We ran PBEsol on tetragonal Hg<sub>4</sub>S<sub>5</sub>Zn [I-4m2, tetragonal] (+1% uniaxial strain along [100]) and found that its energy relative to the unstrained cell is 0.377 meV/atom and its uniaxial stress, positive in tension is 0.507 GPa.